Calculated properties

compound, space group, system, theory, remark, result
SiO2/Si(001) (model 2), -, O atom (bonded to 2 Si at 1.61 to 1.65 Å with an angle of 138°; 2.4 Å from the defect's centre; 0.3 Å into the amorphous SiO2 from the interface) at an O vacancy with added H (charge 0; spin moment 1 μB; 1.1 Å into the Si from the interface) in a stack, PBEsol ΔSCF on HSE06 geometries, atoms' shifts narrowly missed their lab check; one small model of the interface; the passivant doesn't stay bonded at the defect, initial-state part of the O 1s shift (relative to the same atom without the defect) 0.12 eV; final-state (screening) part of the O 1s shift (relative to the same atom without the defect) -0.20 eV
HCHO adsorbed on Si-terminated C54-TiSi2(111), -, -, rev-vdW-DF2, this method missed its lab check on binding energies, harmonic free energy of adsorption at 10 Pa (200 °C) -0.21 eV; harmonic free energy of adsorption at 10 Pa (300 °C) 0.05 eV; harmonic free energy of adsorption at 10 Pa (400 °C) 0.31 eV
"layered hexagonal GaN alloyed with Zn and Ta (8.33% and 4.17% of the cation sublattice, respectively), flat layers imposed", -, "relaxed lattice parameters and positions (zero stress), one Ga42Zn4Ta2N48 SQS, no configurational averaging", DFT-LDA, not checked against measurements, energy relative to the wurtzite phase 409.8 meV per formula unit
slab of GaN(10-10) with one OH adsorbed at each top-layer Ga site and one H at each top-layer N site, -, "etch step *Ga + *NH + HCl(g) + H2O(g) → *Ga-Cl + *NH-H + H2O(g) (HCl splitting its H-Cl bond over Ga and NH, with H2O as the proton's relay), cell area 0.99 nm²", RPBE//r2SCAN+rVV10, not checked against measurements, "co-adsorption energy of both molecules before reaction (negative if bound) -0.14 eV; reaction energy (from the separated reactants to the separated products) 1.69 eV; reaction energy (from the separated reactants to the adsorbed products, before desorption) 1.73 eV; desorption energy of the gaseous product -0.04 eV"
amorphous gallium-zinc oxide (5:1 Ga:Zn), -, "Zn atom (bonded to 4 O; to 5 O without the defect; 2.36 Å from the defect) at an O vacancy (charge +2; the missing O was bonded to 3 Ga and 1 Zn; nearest metals Ga at 1.9 Å, Zn at 2.4 Å, Ga at 2.4 Å, Ga at 2.5 Å and Ga at 3.2 Å)", r2SCAN meta-GGA, "not checked against measurements; a learned potential made the glass; without the cell's charged background, about 0.2 eV higher per unit of positive charge; with the core hole its sign may differ", initial-state Zn 1s binding-energy shift (relative to its element's mean in the defect-free film) 0.65 eV; initial-state Zn 1s binding-energy shift (relative to the same atom without the defect) 0.72 eV
c-[CH(SiI3)CHCHCHCH] adsorbed on CoSi2(111) with Si termination, -, -, rev-vdW-DF2, -, shortest bond from adsorbate C to surface Si 2.02 Å; longest I-Si bond length within the adsorbate 2.48 Å; Si-C bond length within the adsorbate 1.89 Å; longest C-C bond length within the adsorbate 1.54 Å
H2S on bare θ-TaN(0001) with an Ta outermost layer, -, "molecular adsorbate, areal density 1.12 nm⁻²", vdW-DF2, "the same calculation in r2SCAN+rVV10 missed its lab check; the surface is metastable, as it has a lower form; at best metastable, as a reacted form is lower in r2SCAN+rVV10", adsorption energy (negative if bound) -0.95 eV
ZnF2(110) slab with one more ZnF2 unit, -, "reaction ZnCl* + F* + HCl(g) → ZnCl2* + HF(g) at the added Zn atom (originally bonded to 5 F), 1.65 nm² supercell", rev-vdW-DF2//r2SCAN+rVV10, not checked against measurements, reaction energy of the ligand's uptake -0.34 eV
"aq. HO2⁻ oxidation of Ge(SiH3)2(OH)-SiH3 (Ge-Si bond, cluster model for SiGe)", -, "3 extra explicit H2O, [etchant] = 1 M, multistep oxidation pathway", ωB97M-V/SMD//B3LYP-D4, this method missed its lab check, Gibbs energy of the product complex relative to the separated reactants (25 °C) -441.9 kJ/mol
diamond-cubic Ge, Fd-3m, "Li on Ge's site, charge -3, Li relaxed off the site, like an interstitial beside a vacancy", r2SCAN meta-GGA, "rough, as its electronic state depends on the k-points; rough, as an atom is too loosely held to be harmonic; sensitive to a small gap between the defect's levels", stretching force constant between Li and Ge (the 2 nearest Ge among the neighbors of Li and of its starting site) 2.6 eV/Å²; stretching force constant between Li and Ge (the 3rd nearest Ge among the neighbors of Li and of its starting site) 2.5 eV/Å²; stretching force constant between Li and Ge (the 4th to 6th nearest Ge among the neighbors of Li and of its starting site) 1.6 eV/Å²; stretching force constant between Li and Ge (the 7th nearest Ge among the neighbors of Li and of its starting site) 0.5 eV/Å²; stretching force constant between Li and Ge (the 8th to 9th nearest Ge among the neighbors of Li and of its starting site) 0.4 eV/Å²; stretching force constant between Li and Ge (the 10th nearest Ge among the neighbors of Li and of its starting site) 0.2 eV/Å²
"bare Si(100), with buckled dimers (p(2×2))", -, "one impact of a neutral 25 eV He atom, incident along the normal, on a line that passes 1.79 Å from Si at the top and 0.84 Å from Si 1.4 Å below the top, slab at 0 K, depths below the host's highest atom, negative above it", r2SCAN molecular dynamics, "one trajectory, not a mean", kinetic energy of the projectile (at 453.6 fs) 0.35 eV
aqueous [Zn(P2O7)(H2O)4]²⁻, -, "octahedral, singlet, ligand bound by 2 phosphoryl O; ligand, in any protonation state: pyrophosphate", B3LYP-D4/C-PCM with 12 explicit outer waters, -, mean bond length from Zn to the ligand's phosphoryl O 2.074 Å; mean bond length from Zn to water 2.171 Å; number of hydrogen bonds donated to the outer waters 4; number of hydrogen bonds accepted from the outer waters 11
isolated system of two neutral helium atoms, -, minimum-energy electronic state among those found, scalar-relativistic r2SCAN, -, energy of the next electron configuration found above the lowest (0.15 Å apart) 0.88 eV; energy of the next electron configuration found above the lowest (0.2 Å apart) 0.32 eV; energy of the next electron configuration found above the lowest (0.35 Å apart) 0.08 eV; energy of the next electron configuration found above the lowest (0.4 Å apart) 0.86 eV
"p(2×2)-O/Ir(111) (0.25 ML, fcc hollow)", -, "surface Ir atom (bonded to H and 9 Ir; 1.2 Å below the adsorbate-free surface's top heavy atom; one of 2 alike) beside reacted GeH4 (split into GeH2 (on Ir) and 2 × H (on Ir)), adsorbed at a surface density of 0.98 × 10¹⁴ per cm²", r2SCAN+rVV10, other products may be lower, bond length Ir-H 1.59 Å; shortest bond length Ir-Ir 2.70 Å; longest bond length Ir-Ir 2.73 Å
the aqueous cleavage of the Si-N bond of Si(OH)2-NH in the ring Si(OH)2NH(SiH2NH)2 (a cluster model of silicon nitride) by F⁻, -, "3 further explicit waters, etchant at 1 mol/L, associative path", ωB97M-V/C-PCM//B3LYP-D4, this method missed its lab check; the change with temperature is unreliable; ωB97M-V's Si-N barriers are far below those from measured etch rates, "log10 of the Eyring rate per bond in s⁻¹ (80 °C, 1 mol/L of etchant) 1.6"
zinc-blende BP, F-43m, "substitutional Cr on the B site, uncharged, 3 unpaired e⁻", HSE06 (partly with r2SCAN force constants) + T-matrix and Boltzmann transport, "the same calculation in r2SCAN missed its lab check; leaves out scattering by the defect's spin or reorientation; rough, as its electronic state depends on the k-points; rough, as an atom is too loosely held to be harmonic", lattice thermal conductivity at 300 K (1e17 defects/cm³) 525 W/(m K); lattice thermal conductivity at 300 K (1e18 defects/cm³) 465 W/(m K); lattice thermal conductivity at 300 K (1e19 defects/cm³) 285 W/(m K); lattice thermal conductivity at 300 K (1e20 defects/cm³) 86.1 W/(m K)